formula & symmetry & theory & worst-axis resistivity scaling figure of merit ρ$_0$ × λ [×10⁻¹⁶ Ω m²] \\
\hline
Sn$_3$AgCa$_2$ & Cm, no. 8 & r²SCAN & 43.2 \\
RhHf$_2$ & I4/mmm, no. 139 & r²SCAN & 15.6 \\